Simulation summary

We ran rev-vdW-DF2 with HSE06 band edges on Gd on the In site in AlAs₄In₃ (P-43m) (ordered structure, atoms exchanged with the bulk elements) (remark: the guest's 4f shell is frozen; not checked against measurements) and found that its defect formation energy at mid-gap is -0.83 eV and its lowest-formation-energy charge state at midgap is 0.00 e.